{"formula": "polar orthorhombic (Pca21) ZrO2 with Sc on 12.5% of the cation sites and compensating vacancies on 3.12% of the O sites", "case": "(001) film, εxx = εyy = 0%, single SQS cell (Zr28Sc4O62)", "xc": "DFT-PBEsol", "remark": "not checked against measurements", "mean static dielectric constant at fixed strain": 31.9, "clamped out-of-plane dielectric constant of the film (static)": 44.4, "⟨ε∞⟩": 5.39, "static dielectric constant along the long a axis at fixed strain": 22.6, "low-frequency dielectric constant along [010], clamped cell": 28.7, "εcc(0) at fixed strain, c being the polar axis": 44.4}
{"formula": "the aqueous oxidation of the In-Sb bond of InCl2(H2O)-SbH2 (a cluster model of InSb) by H2O2", "case": "3 further explicit waters, etchant at 1 mol/L, a second alternative to the lowest path found, multistep oxidation", "xc": "ωB97M-V/C-PCM//B3LYP-D4", "remark": "this method missed its lab check; rough, as a constrained structure stands in for a saddle; a closed shell was kept, though an open one is lower; probably too high, as this functional overestimates saddles with a long O-O bond; the metal has fewer neighbors than in many solids, so may react far more easily than its film; the metal may hold too few waters; ωB97M-V's barriers on metals are below measured ones", "largest free energy barrier at 25 °C measured from the reactants or any preceding minimum [kJ mol⁻¹]": 113.6}
{"formula": "amorphous Ga-Zn oxide (Ga:Zn = 1:5)", "case": "O atom (bonded to 1 Ga and 3 Zn; 2.92 Å from the defect) at an O vacancy (charge +2; the missing O was bonded to 1 Ga and 3 Zn; nearest metals Zn at 1.8 Å, Zn at 2.1 Å, Zn at 2.3 Å, Ga at 2.5 Å and Zn at 3.2 Å)", "xc": "HSE06 on r2SCAN geometries", "remark": "such values missed their lab check; a learned potential made the glass", "¹⁷O C_Q [MHz]": -3.53}
{"formula": "SiMe3Cl adsorbed on amorphous Ta2O5 with 4.7 OH per nm²", "case": "not dissociated, surface concentration 0.79E14 cm-2", "xc": "RPBE-D3//r2SCAN+rVV10", "remark": "not checked against measurements; one small patch, and a learned potential made the glass; the surface is metastable, as it has a lower form; at best metastable, as a reacted form is lower in r2SCAN+rVV10", "Ead (negative values indicate attraction to the surface) [eV]": -0.87}